Simulation summary

formula, space group, method, heat of formation [eV atom⁻¹]
Ga5Sb2As3, "Cm, No. 8", DFT-PBEsol, -0.2
MgNb2B6, "P6/mmm, No. 191", DFT-PBEsol, -0.6